Zn<sub>2</sub>AsI in #187
functional: DFT (PBEsol)
D(E<sub>F</sub>): 0.199 states/eV per atom
mean Fermi velocity ⟨v<sub>F</sub>⟩: 5.870 10⁵ m/s

Y<sub>6</sub>AlC<sub>2</sub>Pb in #123
functional: r2SCAN meta-GGA
D(E<sub>F</sub>): 0.288 states/eV per atom